Task: estimate the optB86b-vdW on r2SCAN geometries result for Cr on Ti's site in Ti2AlN [P63/mmc] (remark: not checked against measurements).
Answer: defect formation energy of dissolved Cr, chemical potentials fixed by bulk Cr and bulk Ti 1.84 eV

Q: What does DD-r2SCAN + one-dimensional multiphonon theory with HSE06 coupling give for Ga on a lattice site complexed with In on a lattice site in germanium (overall spin moment 0 μB when the defect charge is 0, 1 μB when it is -1) (remark: the pair isn't bound at some charges; from an extrapolated curve; near or past the s-wave limit, so it only shows fast capture; such values missed their lab check badly, and real capture can be far faster)?
A: The hole-capture cross section of the -1 charge state at 300 K, direct multiphonon process is 1.5e-13 cm².

Task: estimate the optB86b-vdW on r2SCAN geometries result for a substitutional Ga impurity at the vanadium site in trigonal divanadium nitride [P-31m, no. 162] (remark: not checked against measurements).
Answer: defect formation energy of dissolved Ga, chemical potentials fixed by bulk Ga and bulk V 2.71 eV

Q: What does rev-vdW-DF2 give for solid Y(C17H29)2(BH4) (C17H29 has SMILES CC(C)(C)c1cc(C(C)(C)C)[c-](C(C)(C)C)c1) (molecular crystal, space group C2/c, 2 formula units per primitive cell, hypothetical packing copied from the Tm analogue)?
A: The d_avg(Y–C) is 2.681 angstrom, the d_avg(Y–B) is 2.660 angstrom, the nearest H–H distance between neighbouring molecules is 2.03 angstrom, the shortest intermolecular d(B···H) is 2.81 angstrom and the shortest intermolecular d(C···H) is 2.97 angstrom.

Q: What does HSE06 give for an O vacancy near the interface of amorphous La2O3 on amorphous HfO2 (5.7 Å into the amorphous La2O3 from interface 1, total charge +1, reaction: H in the O vacancy → the vacancy + H on a nearby anion) (remark: one path at one site in one model; not checked against measurements)?
A: The forward energy barrier is 2.26 eV, the reverse barrier is 0.41 eV and the energy of the final state relative to the initial state is 1.85 eV.

Task: estimate the HSE06 ΔSCF on r2SCAN+rVV10 geometries result for a surface O atom (bonded to 3 Hf; 3.3 Å below the adsorbate-free surface's top heavy atom; one of 2 alike) beside intact adsorbed Zr(NMe2)4 on monoclinic HfO2 (-111) surface after fluorination (18.3 × 10¹⁴ F atoms/cm²) (adsorbed at an areal density of 0.76/nm²) (remark: its lab check passed, but had no case like this; the surface is metastable, as it has a lower form; a bond of the surface opens).
Answer: O 1s binding energy (referenced to the vacuum level of the adsorbate-free surface, calibrated to one measured line) 537.61 eV and E_B(O 1s) − E_B(substrate O 1s) -0.34 eV

Task: estimate the RPBE on rescaled PBEsol geometries result for an unsupported (111) film with a thickness of 1.13 nm, made of cubic platinum [Fm-3m, no. 225] (5-atomic-layer slab, ordered O adsorption on the top side at a coverage of 7.5 × 10¹⁴ atoms/cm², conduction along [1-21] at 300 K) (remark: not checked against measurements).
Answer: ballistic conductance per unit width 17.0 G₀/nm, Sharvin conductance per unit cross section G_Sh/A 1.14 ×10¹⁵ S/m², ratio of ballistic conductance per cross-sectional area to that of the bulk 0.559, conductivity relative to bulk at the same constant relaxation time 0.352 and ballistic conductance ratio G/G_clean (same crystallographic direction) 0.649

Q: What does LAK on r2SCAN geometries give for an O atom (neighbours Ga at 2.02 Å (which has 4 O), In at 2.10 Å (5 O), Ga at 2.20 Å (5 O), In at 2.23 Å (5 O); 2.4 Å from the defect) at an O vacancy (charge 0; the missing O was bonded to 3 In and 1 Ga; nearest metals Ga at 1.8 Å, In at 2.0 Å, In at 2.0 Å, In at 2.8 Å and In at 3.6 Å) in amorphous InGaO_x (In/Ga = 1/2) (remark: such values missed their lab check; a learned potential made the glass)?
A: The oxygen-17 quadrupolar coupling C_Q is 3.00 MHz and the asymmetry η_Q of the quadrupole coupling tensor is 0.77.

Q: What does HSE06 ΔSCF on r2SCAN+rVV10 geometries give for an N atom (in C8H25HfN4; bonded to 2 C and Hf; one of 3 alike) of reacted Hf(NMe2)4 (turned into C8H25HfN4 (with H from the slab, on F)) on GaN(10-10), with one F on each top Ga and one H on each top N (adsorbed at an areal density of 1.01/nm²) (remark: not checked against measurements; other products may be lower)?
A: The N 1s core-level shift with respect to N bound to 2 C and Hf in gas-phase Hf(NMe2)4 is 0.70 eV.

Task: estimate the r²SCAN result for an O atom (bonded to 2 In and 1 Ga; 3.36 Å from the defect) at an O vacancy (charge 0; the missing O was bonded to 2 Ga and 1 Zn; nearest metals Ga at 1.3 Å, Zn at 1.9 Å, Ga at 2.7 Å, Zn at 2.8 Å and In at 3.4 Å) in amorphous In-Ga-Zn oxide (In:Ga:Zn = 2:1:2) (remark: not checked against measurements; a learned potential made the glass; includes a lasting rearrangement of the glass; with the core hole its sign may differ).
Answer: initial-state oxygen 1s core-electron binding energy minus its mean value in the film without defects -0.03 eV and initial-state O 1s core-level binding energy shift relative to the same atom in the defect-free structure 0.32 eV

Q: What does r²SCAN give for a Ta atom (bonded to 6 O at 1.81 to 2.24 Å; 3.1 Å into the amorphous Ta2O5 from the electrode's outer plane) in a stack of amorphous Ta2O5 between TiN(001) electrodes (remark: one small model of the interface)?
A: The ground-state Bader charge of Ta is 3.00 e and the number of extra electrons on the core-ionised atom in bands within approximately 1 eV of the Fermi level is 0.77.

Q: What does optB86b-vdW on r2SCAN geometries give for vacancy-mediated migration of Ge in cubic gold dialuminide [Fm-3m, no. 225] (occupying the Al lattice site, associated with a missing Al atom) (remark: not checked against measurements; activation energies built on it missed their lab check)?
A: The migration energy for three-dimensional diffusion is 0.93 eV and the energy of the highest solute–vacancy exchange transition state above the lowest-energy solute–vacancy pair is 0.90 eV.

Task: estimate the HSE06 on r2SCAN geometries result for a Zn atom (bonded to 5 O; 3.85 Å from the defect) at interstitial H (charge +1; as a hydroxyl; nearest metals Zn at 2.4 Å, Zn at 2.4 Å, In at 2.6 Å, Ga at 2.7 Å and In at 2.9 Å) in amorphous In-Ga-Zn oxide (In:Ga:Zn = 5:1:6) (remark: such values missed their lab check; a learned potential made the glass).
Answer: C_Q (e²qQ/h) of ⁶⁷Zn -22.2 MHz

Task: estimate the r2SCAN+rVV10 result for an isolated Mn atom on a MoS2 monolayer under 1.5% in-plane biaxial tensile strain (remark: this method missed its lab check on metal adatoms; may depend on the cell and k-mesh; functionals disagree on its spin).
Answer: energy change on adsorbing an isolated atom on the surface (negative if bound) -1.233 eV

Task: estimate the DD-PBE0 on HSE06 geometries result for a substitutional Hg impurity at the Si site in α-quartz silicon(IV) oxide [P3_221, no. 154] (charge -1, spin 1/2, about C2 symmetry, nucleus: O with 1 Si at 1.59 Å and 1 Hg at 1.98 Å, 1.98 Å from the atom with the most spin, mean of 2 alike).
Answer: ¹⁷O Fermi contact term -19.5 MHz, anisotropic part b of the ¹⁷O hyperfine interaction (A∥ = a_iso + 2b) -23.3 MHz, oxygen-17 quadrupole coupling constant (QCC) -6.55 MHz and Voronoi spin population of the atom 0.127 electrons

Q: What does r²SCAN give for a Janus monolayer of SnS-type SiGeS2 with the SiS half above and the GeS half below (undistorted form, lattice and atoms fully relaxed) (remark: not checked against measurements; the gap closes away from the polar form, so it's sensitive to the k-mesh)?
A: The E − E_polar is 450.46 meV per 4-atom cell.

Task: estimate the r2SCAN+rVV10 result for a single Sb adatom at a close-packed step of Cu(100).
Answer: nearest-neighbor Cu distance at the step foot 2.59 angstrom, Bader charge at the step's foot -0.03 e and Hirshfeld spin moment, absolute value, at the step's foot 0.00 Bohr magnetons

Q: What does r²SCAN give for InAlP2, P-4m2 phase, with 6.25% of P replaced by Ge (1.4 × 10^21 cm^-3) (neutral dopants arranged periodically in an ordered alloy, fixed undoped r2SCAN cell, without spin-orbit interaction) (remark: not checked against measurements)?
A: The E_c(0.21 of Γ→Z) − E_CBM in the undoped host is 0.134 eV, the doped-minus-undoped energy of the conduction valley at 0.21 of the way from Γ to Z relative to the conduction band edge is 0.007 eV, the undoped-host energy of the conduction-band valley at R measured from the conduction band minimum is 0.267 eV and the Δ(E_R − E_CBM) of the conduction valley at R on doping is 0.007 eV.

Task: estimate the DD-r2SCAN result for a substitutional Ti impurity at the Zr site complexed with a substitutional Y impurity at the Zr site in baddeleyite (zirconium(IV) oxide) (lowest-energy configuration for each charge state) (remark: the pair may not be bound; not checked against measurements).
Answer: (−/2−) charge transition level above the VBM 4.38 eV, pressure coefficient of the (-1/-2) charge transition level with respect to the valence band edge 21 meV/GPa and pressure coefficient of E_C − ε(-1/-2) -19 meV/GPa

Q: What does DD-RSH-CAM give for Mg on Al's site in ScAl7N8 [Cm] (an ordered alloy, on the 2a site with 4 N neighbours at a mean 1.91 Å)?
A: The magnitude of the Mg displacement from its lattice site for defect charge +1 is 0.16 angstrom.

Q: What does rev-vdW-DF2 give for an adlayer of CH3 on Al-terminated NiAl(100) (1.0 nm² cell) (remark: not checked against measurements; a forced packing, past saturation)?
A: The average adsorption energy per adsorbate at a coverage of 12.1 nm⁻² (negative if bound) is -1.84 eV.

Q: What does HSE06 on r2SCAN geometries give for C-site O in the core of the 90° C-core Shockley partial in cubic carborundum [F-43m, no. 216] (Burgers vector 1/6⟨112⟩, line along ⟨110⟩, glide plane (111), core structure: glide set, with the double-period reconstruction, one defect per 12.3 Å of line) (remark: the same calculation in r2SCAN missed its lab check in Si)?
A: The defect–dislocation interaction energy, attraction counted as positive, Fermi energy 0.55 eV above the valence band edge is 0.62 eV and the defect–dislocation interaction energy, attraction counted as positive, Fermi energy 2.23 eV above the valence band edge is 3.59 eV.

Q: What does rev-vdW-DF2 give for the reaction Ir(cod)(Cp)* → Ir(cyclo[CCHCHCHCH])(cod)* + H* on Ir(111) precovered with 1.2 (Cp) per nm² (1.61 nm² cell, cod: 1,5-cyclooctadiene)?
A: The d_TS(C-H), breaking bond is 1.50 angstrom, the rigid-slab imaginary frequency at the first-order saddle point, given as a positive number is 767 cm⁻¹, the net Bader charge of the adsorbate at the transition state is 0.01 e and the zero-point vibrational energy correction to the forward reaction barrier is -0.16 eV.

Q: What does r2SCAN+rVV10 give for the band of the C-C stretch of C bonded to three C and Ru (mixed with the antisymmetric deformation of CH3 bonded to C; one mode per cell) at the reacting site after the step Ru(dmbd)(CO)3 → Ru(dmbd)(CO)2* + CO* (dmbd = 2,3-dimethylbutadiene) on uncovered (110) face of molybdenum (1.1 nm² supercell) (remark: the product may have lower forms)?
A: The average interatomic distance in the bonds that stretch is 1.434 angstrom, the longitudinal Cartesian force constant between the bonded atoms is 25.7 eV/Å² and the contrib. of named motion to band is 38 %.